Simulation summary

4H-SiC (P63mc) doped with indium to 1.3×10²¹ cm⁻³ (2.78% of the carbon sites), ordered array of neutral impurities on hexagonal (h) sites, 4 nearest-neighbor Si, pure host's r2SCAN lattice, local symmetry 3m, spin-orbit coupling neglected
functional: HSE06 on r2SCAN geometries
remark: not checked against measurements; another form is close in energy, and other methods may prefer it
calculated mean energy of the third-lowest majority-spin impurity band in the gap (above the valence band edge): 1.88 eV
calculated bottom of the third-lowest majority-spin impurity band in the gap (above the valence band edge): 1.80 eV
calculated top of the third-lowest majority-spin impurity band in the gap (above the valence band edge): 2.09 eV
filling of the third-lowest majority-spin impurity band in the gap: 100 %
share on In of the third-lowest majority-spin impurity band in the gap: 30 %
share on In's neighbors of the third-lowest majority-spin impurity band in the gap: 26 %

underdense amorphous InGaZnO4 of density 4.75 g/cm³, In atom (with a share of the trapped electrons; neighbours O at 2.02, 2.20 and 2.24 Å; nearest metal In at 2.77 Å; 2.14 Å from the defect) at an O vacancy holding one H (charge -1; as H on metal; the missing O was bonded to 2 In and 1 Zn; nearest metals In at 2.1 Å, In at 2.1 Å, Zn at 2.2 Å, Zn at 2.7 Å and Zn at 3.6 Å)
functional: r2SCAN ΔSCF
remark: not checked against measurements; a learned potential made the glass; metals trap two of the electrons, and in HSE06 such forms are almost never as stable as charge +1; without the cell's charged background, about 0.2 eV higher per unit of positive charge
In 3d core-level binding energy shift relative to the In average in the defect-free film: 0.00 eV

cubic Ag2InMg (Fm-3m)
functional: DFT-PBEsol
remark: not checked against measurements; the lattice has imaginary phonons at 295 K in one or more functionals
total EPC strength λ: 0.331
transport e-ph coupling strength λtr: 0.346
ωln (log-averaged phonon frequency): 6.63 meV

cubic RuSi (Pm-3m), unsupported 0.76-nm-thick nanosheet with (111) faces, made, 9 atomic planes, top and bottom surfaces terminated by silicon
functional: PBEsol + non-self-consistent spin-orbit coupling on rescaled r2SCAN geometries
DOS at EF: 0.420 states/(eV atom)

gaseous Cu(NMe2), name: (dimethylamido)copper
functional: ωB97M-V//ωB97X-D3(BJ)
remark: a structure keeps a stray imaginary mode
E(cation, optimized) − E(cation, neutral geometry): -0.27 eV

Sc in place of Al paired with Sc in place of Al at the 180° domain wall on (21-30) in wurtzite AlN, an IDB* with a kink every 2½ cells, whose step moves those kinks, charge 0, defect at (0.333, 0.667, 0) and (-0.667, 0.667, 0) of the non-polar parent's cell, one defect per 82 Å² of wall
functional: r2SCAN on r2SCAN+rVV10 geometries
remark: not checked against measurements
overall energy barrier for the domain wall to pass the defect, easier direction: 1.127 eV
highest overall energy barrier for domain-wall motion past the defect in the harder direction: 1.166 eV
energy barrier for moving the defect-free domain wall over the same wall area: 1.027 eV

gaseous Rh(C5H7O3)3 (C5H7O3 has SMILES COC(=O)C=C(C)[O-]), from the crystal with space group P-1, 2 formula units per primitive cell, hypothetical packing copied from the Al analogue
functional: rev-vdW-DF2
dipole moment: 2.35 D
average Rh-O bond distance: 2.008 Å

SiHF2(ads) → SiHF(ads) + F(ads) on Si-terminated NbSi2(10-12)
functional: harmonic transition-state theory on r2SCAN+rVV10//rev-vdW-DF2
remark: the same calculation in rev-vdW-DF2 missed its lab check on barriers
base-10 logarithm of the forward reaction rate constant in s⁻¹ at 200 °C: 8.5
base-10 logarithm of the forward reaction rate constant in s⁻¹ at 300 °C: 9.2
base-10 logarithm of the forward reaction rate constant in s⁻¹ at 400 °C: 9.7

orthorhombic Ca2MgPt2 (Immm), monocrystalline, zero surface specularity, mean over crystallographic orientations
functional: PBEsol + a Boltzmann size-effect model
remark: not checked against measurements; its bulk resistivity comes from a calculation that missed its lab check
ρ(295 K) of a square wire, w = h = 5 nm: 40.2 μΩ-cm
ρ(295 K) of a square wire, w = h = 10 nm: 24.8 μΩ-cm
ρ(295 K) of a square wire, w = h = 20 nm: 16.9 μΩ-cm
ρ(295 K) of a square wire, w = h = 50 nm: 12.1 μΩ-cm

clean Mo(110) vs. amorphous SiO2 with 4.1 OH/nm², initial uptake of Mo(CO)6 after the inhibitor benzotriazole (100 Pa; a full layer wherever it stays), partial pressure of the precursor: 10 Pa
functional: transition-state theory on r2SCAN+rVV10 (no better than guessing on published processes)
remark: this method missed its lab check on sticking probabilities; first steps on ideal surfaces, not a film's selectivity; one patch of a glass that a learned potential made; the limits are for a further step that takes 1 s or no time; the slab has a lower form; this approach missed its lab check on selectivity; uptake on Mo(110) is rough; uptake on SiO2 may be too low
lower limit of log_10[R_uptake(Mo(110))/R_uptake(SiO2)] at 350 °C: 8.1
upper bound for the uptake rate on Mo(110) relative to that on SiO2, as log10, at 350 °C: 10.3

gas-phase reaction MoCl5 + Si(OH)(OSiH3)3 → Mo(OSi(OSiH3)3)Cl4 + HCl, second reactant: a molecular model of a lone silanol; surface modeled: silica
functional: transition-state theory with Eckart tunneling on PBE0-D3(BJ)//ωB97X-D3(BJ)
remark: not checked against measurements
log₁₀ of the second-order rate constant (cm³ molecule⁻¹ s⁻¹) in the infinite-pressure limit at 100 °C: -16.6
log₁₀ of the second-order rate constant (cm³ molecule⁻¹ s⁻¹) in the infinite-pressure limit at 200 °C: -16.7
log₁₀ of the second-order rate constant (cm³ molecule⁻¹ s⁻¹) in the infinite-pressure limit at 300 °C: -16.7
log₁₀ of the second-order rate constant (cm³ molecule⁻¹ s⁻¹) in the infinite-pressure limit at 400 °C: -16.7

substitutional defect O_Te in an unsupported 2H-WTe2 sheet one monolayer thick
functional: rev-vdW-DF2
remark: not checked against measurements
defect formation energy in the neutral charge state, with chemical potentials set by O2 gas and solid Te: -2.19 eV

(O2)_i in a-InZnO (In:Zn = 1:1), adjacent to a void, where the charge 0 state is a triplet O2 molecule with no metal bound to either O
functional: DFT-r2SCAN
remark: a learned potential made the glass; not checked against measurements, and a related check on crystals missed; one site in one model
E_CBM - E(0/2−): -0.13 eV
E_CBM - E(0/−): -0.18 eV
E_CBM - E(−/2−): -0.07 eV

Mo(NH2)(CO)4* on the Mo/N-terminated β-Mo2N(001) surface
functional: r2SCAN+rVV10//rev-vdW-DF2
remark: the same calculation in rev-vdW-DF2 missed its lab check
formation energy with Mo(s), CH4(g), H2O(g), NH3(g) and H2(g) as reference species: 4.34 eV

α-Al2O3 (R-3c), interstitial Cu, charge 0, spin 1/2, about C1 symmetry, nucleus: O with 4 Al at 1.84 to 2.10 Å and 1 Cu at 2.35 Å, 2.1 Å from the atom with the most spin
functional: DD-PBE0 on HSE06 geometries
remark: this charge is never the stable one
¹⁷O A_iso: -171 MHz
oxygen-17 anisotropic hyperfine constant b, defined by A∥ = a + 2b: -14.3 MHz
local spin population from Voronoi analysis: 0.101 electrons

a Si dangling bond (backed by three N) near the interface of Si3N4 on the polar faces of GaN, 5.1 Å into the amorphous Si3N4 from interface 2, the N face, (000-1), of GaN against Si3N4
functional: DFT-HSE06
remark: one site in one model
net spin moment, q = -1: 0.00 Bohr magnetons
distance from the Si atom to its nearest bonded neighbor, N, in the -1 charge state: 1.768 Å
intrinsic atomic orbital (IAO) partial charge of Si in charge state -1: 0.68 e